Formula & Case & Method & Remark & Result \\
\hline
clean TiN(100) & reaction MoO2Br2 → MoO2Br* + Br* at a full inhibitor layer of acetylacetone (enol) (bound by Hacac → C5H7O2* + ½ H2; 3.4 per nm²), less one molecule per cell,, in-plane cell area 1.78 nm², pressure of the gas 10 Pa & transition-state theory on optB88-vdW//r2SCAN+rVV10 & not checked against measurements; from a constrained structure, not a true saddle; the top may be a constrained point on the way into the layer; with estimated vibrations & log10(k_rev/s⁻¹) at 400 °C -12.4; log10 of the reaction probability at 400 °C -0.2 \\
amorphous HfO2 with 6.7 OH per nm² & reaction O-[C3H9Si]* + GaCl3 → O-GaCl2* + [C3H9Si]Cl at a full inhibitor layer of (dimethylamino)trimethylsilane (bound by SiMe3(NMe2) + H* → SiC3H9* + C2H7N; 2.5 per nm²), 1.19 nm² cell & optB88-vdW//r2SCAN+rVV10 & not checked against measurements; one patch of a glass that a learned potential made & apparent barrier (transition state vs. separated reactants) 0.05 eV; reaction barrier from the adsorbed state 1.87 eV; reaction energy with the products still adsorbed, referenced to the separated reactants -1.35 eV; overall energy change of reaction from isolated reactants to isolated products -0.88 eV \\
a-SiO2 surface terminated by 4.1 Si-CH3 nm⁻² & reaction Ru(PhEt)(Et-chd) → Ru(PhEt)* + Et-chd (Ru(PhEt)(Et-chd) = (1-ethyl-1,4-cyclohexadiene)(ethylbenzene)ruthenium), in-plane cell area 1.45 nm², pressure of the gas 10 Pa & transition-state theory on ωB97M-V//r2SCAN+rVV10 & r2SCAN+rVV10 missed its lab check on sticking probabilities; a lower path may exist; an upper limit; from a constrained structure, not a true saddle; may include the release of crowding strain; one patch of a glass that a learned potential made; the slab may have a lower form; with estimated vibrations & activation energy for reaction out of the adsorbed state from the Arrhenius equation at 250 °C 2.81 eV; log k (base 10, k in s⁻¹) for the surface reaction from the adsorbed state at 250 °C -16.6; log10 of the reaction probability at 250 °C -27.8 \\
pristine W(110) & tris(tert-butoxy)(hydroxy)silane adsorbed on a full inhibitor layer of (dimethylamino)trimethylsilane (bound by SiMe3(NMe2) → SiC5H14N* + ½ H2; 2.0 per nm²), less one molecule per cell,, cell footprint 1.48 nm² & optB88-vdW//r2SCAN+rVV10 & not checked against measurements & energy change on adsorption of the intact molecule (negative if bound) -1.67 eV \\
bare Ru(0001) & reaction HfCpCl3 → Hf(C5H5)Cl2* + Cl* (HfCpCl3 = trichloro(cyclopentadienyl)hafnium) at a full inhibitor layer of bis(dimethylamino)dimethylsilane (bound by SiMe2(NMe2)2 → SiC6H17N2* + ½ H2; 1.9 per nm²), 1.57 nm² cell, gas at 10 Pa & transition-state theory on rev-vdW-DF2//r2SCAN+rVV10 & not checked against measurements; from a constrained structure, not a true saddle; the inhibitors move aside, over an unknown barrier; the top may be a constrained point on the way into the layer; with estimated vibrations & log k (base 10, k in s⁻¹) for the surface reaction from the adsorbed state at 250 °C -0.4 \\
bare Cu(111) & reaction Ru(tmm)(CO)3 → Ru(tmm)(CO)2* + CO* (Ru(tmm)(CO)3 = tricarbonyl(trimethylenemethane)ruthenium) at a full inhibitor layer of benzenethiol (bound by PhSH → C6H5S* + ½ H2; 5.4 per nm²), less one molecule per cell,, 1.48 nm² cell, gas at 10 Pa & transition-state theory on r2SCAN+rVV10 & not checked against measurements; a higher saddle may lie on the way; a lower path may exist; the inhibitors move aside, over an unknown barrier; with estimated vibrations & log10 of the forward prefactor in s⁻¹ at 250 °C, with the adsorbed state as the initial state 12.6; log k (base 10, k in s⁻¹) for the surface reaction from the adsorbed state at 250 °C -18.9 \\